Computed values

Ge2TeSe [P4/mmm] by rev-vdW-DF2 (remark: without LO-TO splitting) → highest zone-center phonon 88 cm-1
monoclinic ordered HfS1.75Se0.25 [Pm] by HSEsol → calculated band gap 1.42 eV